We ran Boltzmann equation in the hybrid HSE06 on chalcopyrite AgFeSe₂ (temperature: 300) and found that its HSE06 mean relative line width of the phonon modes at 300 K from the Peierls-Boltzmann equation is 4.46 % and its wave-like tunneling fraction of κ_L at 300 K from the Boltzmann transport equation with HSE06 is 8.19 %.
We ran Boltzmann equation in the hybrid HSE06 on delafossite CuFeO2 (R-3m) (temperature: 300) and found that its HSE06 mean relative line width of the phonon modes at 300 K from the Peierls-Boltzmann equation is 1.89 % and its wave-like tunneling fraction of κ_L at 300 K from the Boltzmann transport equation with HSE06 is 0.74 %.
When MnGe3O8 (Cmmm) (temperature: 300) is calculated with Boltzmann equation in the hybrid HSE06, the HSE06 mean relative line width of the phonon modes at 300 K from the Peierls-Boltzmann equation is 0.83 % and the wave-like tunneling fraction of κ_L at 300 K from the Boltzmann transport equation with HSE06 is 1.29 %.
When CrVO₂(OH)₂ (C2/m) (temperature: 300) is calculated with Boltzmann equation in the hybrid HSE06+D3, the HSE06 mean relative line width of the phonon modes at 300 K from the Peierls-Boltzmann equation is 0.46 % and the wave-like tunneling fraction of κ_L at 300 K from the Boltzmann transport equation with HSE06 is 0.20 %.
We ran Boltzmann equation in the hybrid HSE06 on the nickel palladium oxide NiPd₃O₄ (Pnnm) (temperature: 300) and found that its HSE06 mean relative line width of the phonon modes at 300 K from the Peierls-Boltzmann equation is 0.48 % and its wave-like tunneling fraction of κ_L at 300 K from the Boltzmann transport equation with HSE06 is 0.60 %.
When Ni(BrO₃)₂ (P2₁) (temperature: 300) is calculated with Boltzmann equation in the hybrid HSE06, the HSE06 mean relative line width of the phonon modes at 300 K from the Peierls-Boltzmann equation is 6.00 % and the wave-like tunneling fraction of κ_L at 300 K from the Boltzmann transport equation with HSE06 is 33.00 %.
When the cobalt iron gold oxide Co₂FeAu₃O₆ (C2/m) (temperature: 300) is calculated with Boltzmann equation in the hybrid HSE06, the HSE06 mean relative line width of the phonon modes at 300 K from the Peierls-Boltzmann equation is 0.76 % and the wave-like tunneling fraction of κ_L at 300 K from the Boltzmann transport equation with HSE06 is 0.91 %.
We ran Boltzmann equation in the hybrid HSE06 on the nickel aluminum oxide Ni₅Al₆O₁₄ (P-1) and found that its HSE06 mean relative line width of the phonon modes at 300 K from the Peierls-Boltzmann equation is 1.20 %.
When Ba4Al6WO16 (I-4m2) (temperature: 300) is calculated with Boltzmann equation in the hybrid HSE06, the HSE06 mean relative line width of the phonon modes at 300 K from the Peierls-Boltzmann equation is 12.60 %.
When Rb₃Ca₂VW₂O₁₂ (C2/c) (temperature: 300) is calculated with Boltzmann equation in the hybrid HSE06, the HSE06 mean relative line width of the phonon modes at 300 K from the Peierls-Boltzmann equation is 8.32 %.
We ran Boltzmann equation in the hybrid HSE06 on K₃Na₂LiAsP₁₇ (P1) (temperature: 300) and found that its HSE06 mean relative line width of the phonon modes at 300 K from the Peierls-Boltzmann equation is 8.07 %.
When the barium magnesium iridium oxide Ba₂MgIrO₆ (Fm-3m) (temperature: 300) is calculated with Boltzmann equation in the hybrid HSE06, the HSE06 mean relative line width of the phonon modes at 300 K from the Peierls-Boltzmann equation is 2.01 % and the wave-like tunneling fraction of κ_L at 300 K from the Boltzmann transport equation with HSE06 is 3.10 %.
When KOCN (R3m) (temperature: 300) is calculated with Boltzmann equation in the hybrid HSE06, the HSE06 mean relative line width of the phonon modes at 300 K from the Peierls-Boltzmann equation is 55.74 %.
We ran Boltzmann equation in the hybrid HSE06 on the magnesium nickel oxide Mg₃NiO₄ (Pm-3m) (temperature: 300) and found that its HSE06 mean relative line width of the phonon modes at 300 K from the Peierls-Boltzmann equation is 0.92 % and its wave-like tunneling fraction of κ_L at 300 K from the Boltzmann transport equation with HSE06 is 1.66 %.
When the manganese palladium platinum oxide MnPdPt₂O₆ (Cmmm) (temperature: 300) is calculated with Boltzmann equation in the hybrid HSE06, the HSE06 mean relative line width of the phonon modes at 300 K from the Peierls-Boltzmann equation is 0.90 % and the wave-like tunneling fraction of κ_L at 300 K from the Boltzmann transport equation with HSE06 is 0.61 %.
When K3Na3Ni4O8 (P1) (temperature: 300) is calculated with Boltzmann equation in the hybrid HSE06, the HSE06 mean relative line width of the phonon modes at 300 K from the Peierls-Boltzmann equation is 4.09 % and the wave-like tunneling fraction of κ_L at 300 K from the Boltzmann transport equation with HSE06 is 26.38 %.